First-principles data

perovskite SrZrO₃:Ba (4 Ba_Sr per 8 f.u.), one quasi-random cell, stress-free, space group Pmm2, pseudocubic axes a ≤ b ≤ c | DFT-PBEsol (remark: the same calculation in PBEsol on the r2SCAN+rVV10 structure missed its lab check) | optical permittivity along a 4.79 | optical permittivity along b 4.79 | optical permittivity along c 4.87
Ba-substituted rutile TiO₂ (8-f.u. supercell, 2 Ba_Ti, 2 oxygen vacancies), lowest arrangement found, stress-free, space group C2, the ideal rutile cell's axes a ≤ b | PBEsol on r²SCAN+rVV10 geometries (remark: this method missed its lab check; the rutile cell is probably only metastable; the rutile cell is partly reconstructed; functionals give different space groups; the structure is a saddle, not a minimum) | optical permittivity along a 4.89 | optical permittivity along b 4.83 | optical permittivity along c 5.20
perovskite compound SrTiO₃, (111) film clamped to the lattice of BaSnO3, space group Cc, pseudocubic axes a ≤ b ≤ c | DFT (LDA) (remark: the same calculation in PBEsol on the r2SCAN+rVV10 structure missed its lab check) | optical permittivity along a 5.36 | optical permittivity along b 5.53 | optical permittivity along c 5.54
perovskite compound SrZrO₃, (111) film at +2% biaxial strain, space group P21/c, pseudocubic axes a ≤ b ≤ c | DFT-PBEsol (remark: the same calculation in PBEsol on the r2SCAN+rVV10 structure missed its lab check) | optical permittivity along a 4.68 | optical permittivity along b 4.68 | optical permittivity along c 4.66
rutile TiO2 with 2 Al for Ti and 1 O vacancy in 12 formula units, one quasi-random cell, stress-free, space group P1, the ideal rutile cell's axes a ≤ b | DFT (LDA) (remark: the same calculation in PBEsol on the r2SCAN+rVV10 structure missed its lab check) | optical permittivity along a 6.46 | optical permittivity along b 6.42 | optical permittivity along c 7.31
perovskite SrZrO₃:Ba (2 Ba_Sr per 8 f.u.), one quasi-random cell, stress-free, space group P21/m, pseudocubic axes a ≤ b ≤ c | DFT (LDA) (remark: the same calculation in PBEsol on the r2SCAN+rVV10 structure missed its lab check) | optical permittivity along a 4.72 | optical permittivity along b 4.73 | optical permittivity along c 4.77
gallium- and tantalum-doped TiO₂ anatase (1 Ga and 1 Ta in place of titanium in 16 formula units), lowest arrangement found, stress-free, space group Pmm2, the ideal anatase cell's axes a ≤ b | DFT (LDA) (remark: the same calculation in PBEsol on the r2SCAN+rVV10 structure missed its lab check) | optical permittivity along a 6.58 | optical permittivity along b 6.56 | optical permittivity along c 6.00
perovskite SrHfO₃ supercell of 8 formula units with 1 Sr vacancy and 1 O vacancy, lowest arrangement found, stress-free, space group Pm, pseudocubic axes a ≤ b ≤ c | PBEsol on r²SCAN+rVV10 geometries (remark: this method missed its lab check) | optical permittivity along a 4.31 | optical permittivity along b 4.33 | optical permittivity along c 4.20
rutile TiO2 with 2 Y for Ti and 1 O vacancy in 8 formula units, lowest arrangement found, (001) film at 0% biaxial strain, space group Imm2, the ideal rutile cell's axes a ≤ b | DFT (LDA) (remark: the same calculation in PBEsol on the r2SCAN+rVV10 structure missed its lab check) | optical permittivity along a 5.41 | optical permittivity along b 5.41 | optical permittivity along c 6.00
TiO₂:Al,H (rutile, 1 Al_Ti + 1 H_i in 8 f.u.), lowest arrangement found, (110) film at 0% biaxial strain, space group P1, the ideal rutile cell's axes a ≤ b | PBEsol on r²SCAN+rVV10 geometries (remark: this method missed its lab check) | optical permittivity along a 6.41 | optical permittivity along b 6.50 | optical permittivity along c 7.49
lanthanum-doped TiO₂ anatase with interstitial hydrogen (1 La in place of Ti and 1 H_int in 8 formula units), lowest arrangement found, stress-free, space group P1, the ideal anatase cell's axes a ≤ b | DFT (LDA) (remark: the same calculation in PBEsol on the r2SCAN+rVV10 structure missed its lab check) | optical permittivity along a 6.34 | optical permittivity along b 5.94 | optical permittivity along c 5.80
beryllium- and antimony-doped TiO₂ anatase (1 Be and 2 Sb in place of titanium in 8 formula units), lowest arrangement found, stress-free, space group P1, the ideal anatase cell's axes a ≤ b | DFT-PBEsol (remark: the same calculation in PBEsol on the r2SCAN+rVV10 structure missed its lab check) | optical permittivity along a 5.31 | optical permittivity along b 5.38 | optical permittivity along c 5.17
perovskite compound SrTiO₃, (001) film at -0.5% biaxial strain, space group I4cm, pseudocubic axes a ≤ b | PBEsol on r²SCAN+rVV10 geometries (remark: this method missed its lab check) | optical permittivity along a 6.30 | optical permittivity along b 6.30 | optical permittivity along c 6.16
rutile-type TiO₂ with 1 Al on the Ti sublattice and 1 F on the O sublattice per 16-formula-unit cell, lowest arrangement found, stress-free, space group Cm, the ideal rutile cell's axes a ≤ b | DFT-PBEsol (remark: the same calculation in PBEsol on the r2SCAN+rVV10 structure missed its lab check) | optical permittivity along a 6.73 | optical permittivity along b 6.73 | optical permittivity along c 8.14
periodic (111) heterostructure of alternating B1-phase MgO and BeO layers, 1 and 1 cation planes in turn, stress-free, space group R32, pseudocubic axes a ≤ b ≤ c | PBEsol on r²SCAN+rVV10 geometries (remark: this method missed its lab check; the rock-salt cell is probably only metastable; the structure is a saddle, not a minimum) | optical permittivity along a 3.39 | optical permittivity along b 3.39 | optical permittivity along c 3.39
perovskite BaZrO3, stress-free, space group I4/mcm, pseudocubic axes a ≤ b ≤ c | PBEsol on r²SCAN+rVV10 geometries (remark: this method missed its lab check; its symmetry isn't settled) | optical permittivity along a 4.93 | optical permittivity along b 4.93 | optical permittivity along c 4.95